First-principles data

formula	space group	case	theory	remark	result
PtCrSb$_2$(10$\bar{1}$0) surface	#164	film thickness 14.3 Å	DFT-PBE	-	density of states within about 0.2 eV of the Fermi level 0.456 states/eV per atom; spin polarisation near the Fermi level 15.60 %; largest spin moment on one atom 3.737 μB
ScCu$_2$N$_2$Cl	#187	-	DFT-PBEsol	-	density of states within about 0.2 eV of the Fermi level 0.905 states/eV per atom; shear modulus (Hill average) 48.21 GPa; Young's modulus (Hill average) 129.3 GPa; elastic constant C11 198.4 GPa; elastic constant C12 90.88 GPa; elastic constant C13 93.51 GPa
6R-CaSi2	R-3m	(11-20) surface, 9.7 Å film	PBE+D3(BJ)	-	density of states within about 0.2 eV of the Fermi level 0.346 states/eV per atom
C16 Zr$_2$Fe	-	-	DFT-PBEsol	-	density of states within about 0.2 eV of the Fermi level 0.982 states/eV per atom
MnCoPd2	Pmmm	(110) surface, 8.9 Å film	DFT-PBE	-	density of states within about 0.2 eV of the Fermi level 0.996 states/eV per atom; spin polarisation near the Fermi level -65.79 %; largest spin moment on one atom 3.966 μB
TaW$_2$N$_3$(11$\bar{2}$0) surface	#187	film thickness 4.4 Å	DFT-PBE	-	density of states within about 0.2 eV of the Fermi level 0.715 states/eV per atom
B1 lutetium monosulfide(110) surface	-	film thickness 5.6 Å	PBE+D3(BJ)	doubtful	density of states within about 0.2 eV of the Fermi level 0.683 states/eV per atom
bcc iron(111) surface	#229	film thickness 10.6 Å	DFT-PBE	-	density of states within about 0.2 eV of the Fermi level 1.151 states/eV per atom; spin polarisation near the Fermi level 8.69 %; largest spin moment on one atom 2.806 μB
tin	-	(001) surface slab, roughly 9 Å in thickness, outermost Sn sites occupied by As	DFT (LDA)	-	density of states within about 0.2 eV of the Fermi level 0.624 states/eV per atom
AgCu2AuSn2	I4mm	-	DFT-PBE	-	density of states within about 0.2 eV of the Fermi level 0.337 states/eV per atom
ordered W$_{0.5}$Mo$_{0.5}$Si$_2$(100) surface	#12	film thickness 3.9 Å	DFT-PBE	-	density of states within about 0.2 eV of the Fermi level 1.159 states/eV per atom
titanium monosilicide	#65	-	LDA (VWN)	-	density of states within about 0.2 eV of the Fermi level 0.569 states/eV per atom
PtNiSi$_2$(100) surface	#31	film thickness 3.5 Å	DFT-PBE	-	density of states within about 0.2 eV of the Fermi level 0.702 states/eV per atom
ordered TaS$_{0.5}$Se$_{1.5}$	#6	two-dimensional (2D) nanosheet, 2L	SCAN	-	density of states within about 0.2 eV of the Fermi level 0.651 states/eV per atom
molybdenum digermanide	-	(001) surface slab, roughly 12 Å in thickness, outermost Ge sites occupied by Si	PBEsol+SOC	-	density of states within about 0.2 eV of the Fermi level 0.540 states/eV per atom
NiAuSn8	C222	-	DFT (r2SCAN)	-	density of states within about 0.2 eV of the Fermi level 0.367 states/eV per atom
WMoN(110) surface	#74	film thickness 6.0 Å	DFT-PBE	-	density of states within about 0.2 eV of the Fermi level 0.931 states/eV per atom
TaGeSi(001) surface	#5	film thickness 6.7 Å	DFT-PBEsol	-	density of states within about 0.2 eV of the Fermi level 0.774 states/eV per atom
Ru$_2$Ni	#164	-	DFT-PBEsol	-	density of states within about 0.2 eV of the Fermi level 1.386 states/eV per atom; mean Fermi velocity 3.659 10⁵ m/s
dibarium nitride(11$\bar{2}$0) surface	#166	film thickness 9.8 Å	DFT-PBE	-	density of states within about 0.2 eV of the Fermi level 0.442 states/eV per atom
ordered Sn$_{0.5}$Ge$_{0.25}$Si$_{0.25}$(010) surface	#8	film thickness 8.2 Å	DFT-PBEsol	doubtful	density of states within about 0.2 eV of the Fermi level 0.514 states/eV per atom
Ti4CN3	P4/mmm	(110) surface, 8.5 Å film	DFT-PBE	-	density of states within about 0.2 eV of the Fermi level 0.381 states/eV per atom
ordered Hf$_{0.5}$Ti$_{0.5}$Si$_2$(110) surface	#22	film thickness 6.3 Å	DFT-PBEsol	-	density of states within about 0.2 eV of the Fermi level 0.532 states/eV per atom
VSnSe$_4$	#12	two-dimensional (2D) nanosheet, 1L	DFT (r2SCAN)	-	density of states within about 0.2 eV of the Fermi level 0.389 states/eV per atom; largest spin moment on one atom 1.360 μB
3R-niobium disulfide	-	two-dimensional (2D) nanosheet, 2L	rev-vdW-DF2	-	density of states within about 0.2 eV of the Fermi level 0.916 states/eV per atom
alpha-titanium(0001) surface	-	film thickness 11.5 Å	DFT (r2SCAN)	-	density of states within about 0.2 eV of the Fermi level 1.371 states/eV per atom
Nb$_2$VSn	#40	-	DFT (LDA)	-	density of states within about 0.2 eV of the Fermi level 1.422 states/eV per atom
WRuO$_4$(010) surface	#65	film thickness 10.3 Å	DFT-PBEsol	-	density of states within about 0.2 eV of the Fermi level 0.437 states/eV per atom
FeCoNi	#107	-	revPBE	-	density of states within about 0.2 eV of the Fermi level 1.067 states/eV per atom; mean Fermi velocity 2.740 10⁵ m/s; spin polarisation near the Fermi level -68.10 %; largest spin moment on one atom 2.558 μB
NiCuAl(010) surface	#44	film thickness 5.0 Å	AM05	-	density of states within about 0.2 eV of the Fermi level 0.501 states/eV per atom
Co$_2$ZrSi$_2$	#139	-	optB86b-vdW	-	density of states within about 0.2 eV of the Fermi level 0.507 states/eV per atom
MgZr$_3$	-	(111) surface slab, roughly 10 Å in thickness, outermost Mg sites occupied by Ti	DFT-PBEsol	-	density of states within about 0.2 eV of the Fermi level 1.478 states/eV per atom; spin polarisation near the Fermi level 1.17 %; largest spin moment on one atom 0.070 μB